PET-MAD-S 1.6+D3(BJ) (machine-learned potential) predicts that SrSnF6 (space group R-3m) has a bulk modulus of 66 GPa.